At the r²SCAN+rVV10 level, the (1 0 0) facet of monoclinic lanthanum diselenide (P21/c, #14) (outermost layer Se, subsurface La) shows a surface energy of 0.65 J/m².
At the DFT (r2SCAN) level, the (1 0 0) facet of monoclinic Fe5CoGe6 (P2/m, #10) (outermost layer 0.5 Ge (out of FeGe3), subsurface half a plane of FeCo, FeGe2.5 (out of FeGe3) and 2 Fe) shows a surface energy of 1.53 J/m².
At the DFT (r2SCAN) level, the (010) surface of Sc2CrB6 (Pbam) (ending in half a plane of B over half a plane of B and B) shows a surface energy of 3.27 J/m².
According to DFT (r2SCAN), the (101) surface of Pb(OH)Cl (Pnma) (ending in Cl over H) has a surface energy of 0.19 J/m².
According to DFT (r2SCAN), the (1 0 -1) facet of monoclinic dititanium trisulfide (C2/m, #12) (outermost layer Ti2S3, subsurface Ti2S3) has a surface energy of 0.47 J/m².
At the DFT (r2SCAN) level, the (1 1 1) facet of cubic Y3Pd20P6 (Fm-3m, #225) (outermost layer 3 Pd, subsurface 3 Pd and 3 P) shows a surface energy of 1.14 J/m².
At the DFT (r2SCAN) level, the (1 0 0) facet of perovskite LaTmO3 (outermost layer 2 O, subsurface LaO) shows a surface energy of 1.19 J/m².
According to DFT (r2SCAN), the (0 0 1) facet of tetragonal lanthanum(III) molybdate (P-421m, #113) (outermost layer O, subsurface Mo) has a surface energy of 0.50 J/m².
According to r²SCAN+rVV10, the (10-17) surface of SbSiTe3 (R-3) (ending in Te over Te (out of SiTe), Si (out of SiTe), Sb, Te and Te) has a surface energy of 0.28 J/m².
At the r²SCAN+U level, the (1 0 0) facet of perovskite YVO3 (Pnma, #62) (outermost layer 2 O, subsurface Y) shows a surface energy of 1.52 J/m².
According to r²SCAN+U, the (131) surface of LiLa4NiO8 (Cmmm) (ending in half a plane of O over 2 La) has a surface energy of 1.10 J/m².
At the DFT (r2SCAN) level, the (1 0 1) facet of tetragonal CaRhBN (P4/nmm, #129) (outermost layer Ca, subsurface Rh) shows a surface energy of 1.74 J/m².